{"compound": "amorphous Ni55W45 with one W atom replaced by Au", "system": "averaged over the different sites", "method": "RPBE on r²SCAN geometries", "remark": "the same calculation in r2SCAN missed its lab check; a learned potential made the glass; only 1 site gave a value; sites were chosen for an easy hop of the host's atom", "ΔQ relative to W self-diffusion (ΔE_m − E_b, vacancy mechanism, E_b > 0 for attraction) [eV]": -0.94}